Calculations on trigonal MnCa₂I₆ (P-31m) (pressurized to 2 GPa) with r2SCAN+rVV10 yield an atomic volume of 34.8 Å^3/atom.
Calculations on ZrSnTe4 (Cmc21) with r2SCAN+D3(BJ) yield an atomic volume of 31.9 Å^3/atom.
Calculations on cubic KSbN₂ (Fd-3m) with WC yield an atomic volume of 21.8 Å^3/atom.
With BEEF-vdW, we obtain for tetragonal Pd₅Co₃ (P4/mmm) an atomic volume of 14.1 Å^3/atom.